First-principles data

Au5Pd4 (space group I4/mmm, No. 139) | SevenNet-l3i5 (machine-learned potential) | bulk modulus B: 148 GPa
ordered Al1.5Ga0.5S3 (space group Cm, No. 8) | DFT-PBEsol | bulk modulus B: 31 GPa
AgAu3In5 (space group I-4m2, No. 119) | DFT-PBEsol | bulk modulus B: 78 GPa
Mo3TaTi (space group Fmm2, No. 42) | PET-MAD-S 1.6 (machine-learned potential) | bulk modulus B: 165 GPa
AgBiIn2Te2 (space group I-4m2, No. 119) | DFT-r2SCAN | bulk modulus B: 39 GPa
Cd2Hg2ZnSe2S3 (space group Cm) | Stillinger-Weber (force field) | bulk modulus B: 63 GPa
Ir2NbRh (space group P4/mmm, No. 123) | MACE-MPA-0 (machine-learned potential) | bulk modulus B: 333 GPa
Cr2NRh (space group R3m, No. 160) | MACE-MPA-0 (machine-learned potential) | bulk modulus B: 187 GPa
Co4Ga3Ge (space group P4/mmm, No. 123) | DFT-r2SCAN (remark: doubtful) | bulk modulus B: 182 GPa
BaBiLi (space group P4/nmm, No. 129) | PET-OMAD-S (machine-learned potential) | bulk modulus B: 24 GPa
ordered Hg0.25Zn0.75Se (space group Cm, No. 8) | SevenNet-0+D3(BJ) (machine-learned potential) | bulk modulus B: 58 GPa
InAl4N5 (space group I-4) | PET-OMat-S (machine-learned potential) | bulk modulus B: 176 GPa